bare Cu(111), ordered monolayer of the sulfonic acid C18H38O3S (R-SO3H → RSO3* + ½ H2, R = octadecyl), 4.55 molecules per nm², 1 per cell; rev-vdW-DF2 (remark: this kind of calculation missed its lab check; such tilts were far too large); polar angle of the tail axis measured from the substrate normal: 39 degrees
pristine (110) facet of W, ordered monolayer of the carboxylic acid C12H24O2 (R-COOH → RCOO* + ½ H2, R = undecyl), 3.54 molecules/nm², 1 per cell; rev-vdW-DF2 (remark: this kind of calculation missed its lab check; such tilts were far too large; a carboxylate has bent over, and binds through its carbon too); polar angle of the tail axis measured from the substrate normal: 53 degrees
bare Mo(110), ordered monolayer of the thiol C11H24OS (R-SH → RS* + ½ H2, R = 11-hydroxyundecyl), 4.77 molecules per nm², 1 per cell; rev-vdW-DF2 (remark: this kind of calculation missed its lab check; such tilts were far too large); polar angle of the tail axis measured from the substrate normal: 35 degrees
α-Al2O3(0001) hydroxylated to 15.3 bridge-bonded OH per nm², ordered monolayer of the silanetriol C12H28O3Si (O-H* + R-Si(OH)3 → O-Si(OH)2R* + H2O, R = dodecyl), 5.11 molecules/nm², 1 per cell; rev-vdW-DF2 (remark: this kind of calculation missed its lab check; such tilts were far too large; the silanes aren't cross-linked); polar angle of the tail axis measured from the substrate normal: 3 degrees
clean (111) facet of Cu2O, ordered monolayer of the carboxylic acid C7H5F9O2 (R-COOH → RCOO* + H*, R = 1H,1H,2H,2H-perfluorohexyl, H* on a surface anion), 3.23 molecules/nm², 1 per cell; rev-vdW-DF2 (remark: this kind of calculation missed its lab check; such tilts were far too large; a non-stoichiometric surface may be more stable; protons moved, so the layer isn't quite the equation's product; includes a rearrangement of the surface); polar angle of the tail axis measured from the substrate normal: 43 degrees
bare m-HfO2(001) surface, ordered monolayer of the carboxylic acid C19H38O2 (R-COOH → RCOO* + H*, R = octadecyl, H* on a surface anion), 3.79 molecules/nm², 1 per cell; rev-vdW-DF2 (remark: this kind of calculation missed its lab check; such tilts were far too large; includes a rearrangement of the surface); polar angle of the tail axis measured from the substrate normal: 49 degrees
bare monoclinic WO3(001), ordered monolayer of the thiol C18H38S (R-SH → RS* + H*, R = octadecyl, H* on a surface anion), 1.84 molecules per nm², 1 per cell; rev-vdW-DF2 (remark: this kind of calculation missed its lab check; such tilts were far too large; protons moved, so the layer isn't quite the equation's product); polar angle of the tail axis measured from the substrate normal: 71 degrees
pristine (0001) facet of Co, ordered monolayer of the phosphonic acid C11H25O3P (R-PO(OH)2 → RPO3H* + ½ H2, R = undecyl), 3.81 molecules/nm², 1 per cell; rev-vdW-DF2 (remark: this kind of calculation missed its lab check; such tilts were far too large); polar angle of the tail axis measured from the substrate normal: 52 degrees
pristine anatase TiO2(101), ordered monolayer of the alcohol C8H18O (R-OH → RO* + H*, R = octyl, H* on a surface anion), 2.58 molecules/nm², 1 per cell; rev-vdW-DF2 (remark: this kind of calculation missed its lab check; such tilts were far too large; protons moved, so the layer isn't quite the equation's product); polar angle of the tail axis measured from the substrate normal: 64 degrees